Simulation summary

We ran HSE06 ΔSCF on r2SCAN+rVV10 geometries on a Hf atom (in F2Hf; bonded to 2 F, and to 3 O of the surface) of reacted HfF4 (split into F2Hf (on O) and 2 × F (on Si)) on dried amorphous SiO2, with strained, exposed Si and 1.4 free OH per nm² (coverage 0.69 per nm²) (remark: not checked against measurements; one small patch, and a learned potential made the glass; the surface is metastable, as it has a lower form; other products may be lower; less sure for a transition metal in a compound) and found that its Hf 4f7/2 binding energy shift relative to Hf bonded to 4 F in gas-phase HfF4 is -2.09 eV.
We ran r2SCAN on the nitrogen-on-oxygen substitutional defect in InGaZnO4 (amorphous, low density, 4.75 g/cm³) (charge -1, as a nitride ion, with N bonded to Ga at 1.84 Å, Zn at 1.85 Å, Ga at 1.86 Å) (remark: a learned potential made the glass; in a larger cell the conduction band may take its electrons) and found that its highest harmonic LVM wavenumber of the defect in a rigid host is 751 cm-1 and its net atomic charge of that N from Bader analysis is -1.61 e.
We ran ωB97M-V//ωB97X-D3(BJ) on the electron-induced breakup of a free B(AsH3) molecule into atomic boron, the AsH3⁺ cation and 2 outgoing electrons (remark: not checked against measurements) and found that its thermodynamic threshold energy at 0 K is 9.90 eV.
When a fluorine–magnesium defect pair (F_{O}–Mg_{Ga}) in monoclinic Ga2O3 (lowest-energy structure taken separately for each charge) is calculated with HSEsol (remark: the supercell may bias an open shell's anisotropy; not checked against measurements), the strain derivative of the defect formation energy, dE_f/dε, for biaxial tension in the (001) plane, q = +1, EF at the VBM is -72 meV/% and the first derivative of the defect formation energy with respect to tensile strain, [100] uniaxial stress, q = +1, Fermi level pinned at the top of the valence band is -8 meV/%.
When an In atom (bonded to 5 O; 3.95 Å from the defect) at an O vacancy holding two H (charge 0; as two H on metals; the missing O was bonded to 2 Ga and 1 Zn; nearest metals Ga at 1.9 Å, Zn at 1.9 Å, Ga at 2.2 Å, Ga at 2.8 Å and In at 3.6 Å) in amorphous In-Ga-Zn-O (In:Ga:Zn = 2:1:1) is calculated with HSE06 on r2SCAN geometries (remark: such values missed their lab check, which had only other elements; a learned potential made the glass; includes a lasting rearrangement of the glass), the ¹¹⁵In C_Q is 145 MHz.
We ran r2SCAN+rVV10 on GaN:Mg,Nb (33.3 and 16.7 cat%, respectively), layered hexagonal structure with the layers fixed flat (fully relaxed Ga24Mg16Nb8N48 supercell, one special quasi-random structure) and found that its effective coordination of N atoms is 4.4 and its mean interatomic distance from N to its bonded neighbors is 2.038 angstrom.
We ran ωB97M-V/SMD//B3LYP-D4 on the aqueous cleavage of the Si-O bond of Si(CH3)3-OSi(OH)3 (a cluster model of a silylated oxide or low-k film) by NH3 (3 additional explicit water molecules, 1 M etchant, direct pathway without adduct formation) (remark: this method missed its lab check) and found that its electronic energy of the reactant complex relative to the isolated reactants is -53.0 kJ/mol, its electronic energy of the transition state relative to the separated reactants (Si-N forms and Si-O breaks) is 37.5 kJ/mol and its ΔE_elec of the product complex vs. separated reactants is 17.4 kJ/mol.
When the reaction SiH3(g) + Cl* → SiH3Cl(g) (abstraction by a radical) at a surface Ge atom on (2×1) phase of Cl-covered Ge(001) (surface cell area 2.56 nm²) is calculated with r2SCAN+rVV10 (remark: not checked against measurements; an electron probably moves on adsorption; the surface has already gained unpaired spins), the E_ads of the unreacted molecule (negative = bound) is -0.76 eV.
When the reaction [C4H7O2]* + Ru(EtCp)2 → EtCp* + [C4H7O2]Ru(EtCp)* (Ru(EtCp)2 = bis(ethylcyclopentadienyl)ruthenium) at a full inhibitor layer of butanoic acid (bound by nPrCOOH → C4H7O2* + ½ H2; 6.3 per nm²), less one molecule per cell, on bare Ru(0001) (1.57 nm² cell) is calculated with optB88-vdW//r2SCAN+rVV10 (remark: not checked against measurements; from a constrained structure, not a true saddle), the apparent barrier (transition state vs. separated reactants) is 7.16 eV and the activation barrier relative to the adsorbed state is 7.86 eV.
We ran r2SCAN with semicore states on an In atom (bonded to 6 O at 2.06 to 2.45 Å) in amorphous In-Ga-O with In:Ga = 3:1 (sample 2, generated by quenching, no defect introduced) (remark: such values missed their lab check, which had only other elements; a learned potential made the glass) and found that its ¹¹⁵In C_Q is -211 MHz.
We ran PBE0-D3(BJ) on r2SCAN+rVV10 geometries on one HCl molecule in a-Si:H (10% H, H12Si108 cell) (remark: not checked against measurements; a learned potential made the glass; for the intact gas, which may also react with the glass; may be too low, as a cell with no path isn't counted) and found that its median activation energy of permeability for 2 model cells (peak of the lowest-barrier path across the glass, gas-phase reference) is 2.13 eV and its median Ea for diffusion (highest transition state on the easiest route through the glass vs. the most stable site, n = 2 cells) is 2.07 eV.
We ran transition-state theory on r2SCAN+rVV10 on an isolated Ir adatom at an Ta-alloyed A-type step edge on Ir(111) (Ta in alternate edge sites) (remark: this method missed its lab check on barriers; the added element's arrangement is assumed) and found that its per-path rate constant for adatom hopping on the terrace at 25 °C is 37000 s⁻¹, its per-path rate constant for adatom hopping on the terrace at 100 °C is 1.4e+06 s⁻¹, its per-path rate constant for adatom hopping on the terrace at 250 °C is 8.4e+07 s⁻¹ and its per-path rate constant for adatom hopping on the terrace at 400 °C is 8.2e+08 s⁻¹.